wurtzite GaN (space group P63mc), Mn on Ga's site next to O on N's site, charge 0, spin 5/2, about Cs symmetry, nucleus: Ga with 4 N at 1.91 to 1.96 Å, 3.16 Å from the atom with the most spin, mean of 2 alike by PBEsol on HSE06 geometries (remark: the isotropic part lacks core polarization) → Fermi contact term for ⁶⁹Ga 9.86 MHz, Ga-69 dipolar hyperfine constant A_dip (A∥ = A_iso + 2A_dip) 0.67 MHz
amorphous Al2O3 with 7.2 OH per nm², Al atom (in C2H6Al; bonded to 2 C, and to 2 O of the surface) of the adsorbed product of the step O-H* + AlMe3 → O-AlMe2* + CH4, coverage 0.90 per nm² by r²SCAN ΔSCF on r²SCAN+rVV10 geometries (remark: not checked against measurements; one small patch, and a learned potential made the glass; the surface is metastable, as it has a lower form; the product may have lower forms) → Al 2p3/2 core-level shift vs. Al bonded to 3 C in gas-phase Al(CH3)3 -0.73 eV, initial-state Al 2p3/2 chemical shift relative to Al bonded to 3 C in gaseous trimethylaluminum (AlMe3) 0.18 eV, aluminum 2p3/2 core-level shift, final-state component, relative to Al bonded to 3 C in gaseous trimethylaluminum (TMA) -0.91 eV
wet-etch step in which HF2⁻ breaks the Ge-Ge bond of Ge(OH)-Ge at a corner of a ten-atom germanium cluster terminated by H (cluster model of the (111) Ge face), in aqueous solution, 3 extra explicit H2O, [etchant] = 1 M, associative pathway by ωB97M-V/SMD//B3LYP-D4 (remark: this method missed its lab check; ωB97M-V's barriers for Ge and SiGe are far above those from measured etch rates) → Δ‡G at 25 °C (greatest increase from the reactants or any preceding local minimum) 130.5 kJ/mol, log10 of the Eyring rate constant per bond (s⁻¹) at 25 °C and 1 M etchant -10.1, per-bond log_10(k_TST/L mol⁻¹ s⁻¹) at 25 °C in the dilute limit -10.1
elementary step Ru(C2H5)Cp(CO)2* → Ru(CH3CH)Cp(CO)2* + H* on the Ru(10-15) surface precovered with 4.1 C2H5 species per nm², in-plane cell area 1.69 nm² by rev-vdW-DF2 → r(C···H) of the scissile bond in the transition structure 1.45 Å, ν_imag of the transition state (magnitude, slab frozen) 663 1/cm, q_Bader(ads) at the TS -1.05 e, ZPE correction to the forward barrier -0.10 eV
W(NtBu)2(NMe2)2 adsorbed on α-cristobalite SiO2(101) with 4.9 F per nm², non-dissociative adsorption, θ = 0.61 nm⁻² by r²SCAN+rVV10 → closest nonbonded contact between adsorbate W and surface F 3.78 Å
cubic RuAl (space group Pm-3m, #221), randomly placed Hf atoms on Al sites, 2.8 defects per 100 lattice sites, i.e. 6% of the Al sublattice, static lattice, directionally averaged by r²SCAN + Kubo-Greenwood on PBEsol geometries → ρ0 10.7 μΩ cm, ratio of residual resistivity ρ0 to defect content 3.8 μΩ cm per % of sites
two-Hf-backed O dangling-bond trap near the amorphous HfO2/single-layer MoS2 interface, 1.4 Å into the amorphous HfO2 from interface 2, total charge 0, reaction: O-H + H′2 → O-H′ + HH′ by HISS (remark: one path at one site in one model; not checked against measurements) → Ea (forward) 1.41 eV, back-reaction barrier, Eb,rev 1.43 eV, reaction energy -0.02 eV
trigonal Ni2Al3 (space group P-3m1, #164), point defect Au_Ni by PBEsol on r²SCAN geometries (remark: not checked against measurements) → dissolution energy of Au with elemental bulk Au and Ni as reference states 0.68 eV
amorphous indium gallium zinc oxide with an atomic ratio of In:Ga:Zn = 1:4:1, Zn atom (bonded to 4 O at 1.94 to 2.17 Å), non-defective cell, melt-quench realization 4 by LAK on r²SCAN geometries (remark: such values missed their lab check; a learned potential made the glass) → ⁶⁷Zn NQCC (C_Q) 21.2 MHz
Ge vacancy near the SiO2/strained Si0.5Ge0.5(001) interface (in-plane lattice parameter of Si), Si0.5Ge0.5 side of interface 1, d = 4.9 Å, NN = 2 Ge + 2 Si by TASK (remark: one site in one model; the defect moves or rebonds away from this site; its rebonding leaves an atom further out short of a bond; not converged with the cell's size; the same calculation in HSE06 missed its lab check) → trap energy ET − EV for the -1/-2 transition, with respect to the Si0.5Ge0.5 valence band 0.10 eV
amorphous Si3N4 with NH2 and NH surface densities of 4.3 and 4.3 nm⁻², etch step (*N)3Si(NH2) + HF(g) → (*N)2SiF(NH2) + *NH (HF breaking the Si-N back bond, with a neighbouring group of the surface as the proton's relay), Si site with initial Si-N bond lengths of 1.72, 1.75, 1.77 and 1.77 Å, cleavage of the 1.77 Å bond, 1.16 nm² surface cell by r²SCAN+rVV10 (remark: its edge-sharing tetrahedra may be unusually reactive; one patch of a glass that a learned potential made; one site of one small amorphous model; the surface is metastable, as it has a lower form) → ΔE_ZPE for forming the product from the separated reactants 0.14 eV
bare monoclinic ZrO2(-111), O atom (in C9H21O3Ti; bonded to C and Ti, and to Zr of the surface; one of 2 alike) of reacted Ti(OiPr)4 (split into C9H21O3Ti (on O and Zr) and C3H7O (on Zr)), coverage 0.56 per nm² by r²SCAN+rVV10 (remark: other products may be lower) → d_O-C 1.45 Å, d_O-Ti 1.88 Å, O–Zr bond length to the surface 2.28 Å, height z (z = 0 at the top heavy atom of the adsorbate-free surface) 1.1 Å